Computed values

formula; space group; theory; formation energy per atom [eV per atom]; lab value
Hf₃Sb₃Zr₂; P6₃/mcm; r²SCAN+rVV10; -0.6; -
B₆MoV₂; P6/mmm; PBE; -0.6; -
Ca₂ScTe₃; P6₃/mcm; PBE; -1.4; -
ordered CoAs₀.₂₅P₀.₇₅; Pm; r2SCAN; -0.4; -
LiTe₂Ti; R3m; r²SCAN+rVV10; -0.9; -
Cs₂KNbSn₅; Cmcm; PBE; -0.2; -
Cl₂Mn; P2/m; r²SCAN+U; -1.6; Cl2Mn (CdI2 type): formation enthalpy = -481 kJ/mol
Co₂F₆Rb; P4₂/mmc; r²SCAN+U; -2.4; -